DFT results

Task: estimate the RPBE result for interstitial C next to a vacancy of Zr in Al3Zr [Pm-3m] (remark: not checked against measurements).
Answer: defect formation energy relative to the lowest-energy C site at the Al-rich limit where a native defect becomes spontaneous 0.06 eV, defect formation energy relative to the lowest-energy C site at the Zr-rich limit where a native defect becomes spontaneous 1.17 eV and E_f − E_f,min for C sites at mid-range chemical potentials 0.61 eV